DFT results

We ran PBEsol on a substitutional Si impurity at the P site (Si<sub>P</sub>) (site 3 of 3) in Al2 Ga6 N5 P3 (Cm, #8) (1 in 6) (remark: doubtful) and found that its substitution energy is 1.79 eV. We ran GAM on a (101) film of Sr3Co2O4Cl2 (about 8 Å thick, with Ni for the outermost Co) and found that its calculated bandgap is 0.00 eV. When S substituting for O in Cs2MoOBr5 (I4mm) (1 in 4) is calculated with PBEsol, the substitution energy is 2.35 eV. We ran rMS-RPBEl on a slab cut parallel to the (001) plane of Bi1 Nb1 Zr3 (about 11 Å thick (on the ordered crystal's own axes)) and found that its vacuum work function is 3.98 eV. When YNiIn2 (Cmcm) is calculated with SOGGA, the calculated bandgap is 0.00 eV. We ran HSE06 on the (100) surface plane of Cu1 In5 (I4/mcm, #140) (3.5 Å film) (remark: doubtful) and found that its DOS within ~0.2 eV of E<sub>F</sub> is 0.312 states/eV per atom. When C11b Cr2Al (I4/mmm) is calculated with r²SCAN, the a is 2.929 Å and the c lattice constant is 8.641 Å. Experiment gives Cr2Al (I4/mmm) a = 3.001, c = 8.637 Å (MoSi2 type). When a neutral Sn vacancy in Cd2SnGeAs4 (I-42m) (32-atom cell) is calculated with HSE06, the DOS within ~0.4 eV of E<sub>F</sub> is 0.312 states/eV per atom. We ran HSE06 on the (11-20) surface plane of Cd3 Mg1 S1 Te3 (R3m, #160) (4.5 Å film) and found that its E<sub>vac</sub> − E<sub>CBM</sub> is 3.16 eV. We ran HSE06 on a substitutional Hf impurity at the Y site (Hf<sub>Y</sub>) in La2 Lu2 O9 Y2 (P-3m1, #164) (1 in 6) and found that its calculated energy of the lowest unoccupied state relative to the highest occupied state is 1.187 eV and its maximum site-projected spin moment is 0.051 μB. We ran LDA on a two-dimensional crystal of Al1 Cl6 Sc1 (R3, #146) (1 layer) and found that its ionisation energy is 8.17 eV. We ran PBEsol on the (010) surface of ScZr5N6 (C2/m) (9.6 Å film) and found that its DOS within ~0.2 eV of E<sub>F</sub> is 0.349 states/eV per atom.